Simulation summary

r2SCAN+U predicts that barium uranium zirconium oxide (Ba$_{3}$UZr$_{2}$O$_{9}$) (#164) has an electron effective mass of 0.76 m0.
DFT (r2SCAN) predicts that ScZrCS (P-6m2) has a hyperbolic window width of 0.47 eV and an average interband ε₂ between 800 and 2500 nm of 3.5.
r2SCAN+U gives barium cobalt neptunium oxide (BaCoNpO$_{5}$) (#15) a theoretical VBM–CBM gap of 1.55 eV.
hybrid DFT (HSE06) gives bismuth aluminum oxide (Bi$_{3}$AlO$_{6}$) (#36) a theoretical minimum direct energy gap of 4.02 eV, a theoretical fundamental gap including spin–orbit effects of 3.13 eV and a theoretical E$_{g}$^dir (with SOC) of 3.23 eV.
DFT (r2SCAN) predicts that Mg$_{3}$PdZn$_{2}$ intermetallic (#65) has an ω$_{p}$ of 7.15 eV, a Fermi velocity v$_{F}$ (rms) of 10.7 ×10⁵ m/s, a ρλ of 10.7 ×10⁻¹⁶ Ω m², a minimum plasma frequency of 6.60 eV, a plasma frequency along the direction where it is highest of 7.54 eV and a ρλ product along the best axis of 9.83 ×10⁻¹⁶ Ω m².
DFT (r2SCAN) gives AgInGa intermetallic (#47) a ρλ along the worst axis of 14.0 ×10⁻¹⁶ Ω m².
DFT (r2SCAN) predicts that Ge1 P4 (#14) has an average QTAIM charge of Ge of 0.63 e and an average QTAIM charge of P of -0.16 e.
DFT (r2SCAN) predicts that YVGe3 (P63/mmc) has an Im ε$_{inter}$ at ħω = 0.5 eV of 19, an Im ε$_{inter}$ at ħω = 0.75 eV of 9.9, an Im ε$_{inter}$ at ħω = 1 eV of 16, an Im ε$_{inter}$ at ħω = 1.25 eV of 31, an Im ε$_{inter}$ at ħω = 1.5 eV of 24 and an Im ε$_{inter}$ at ħω = 2 eV of 30.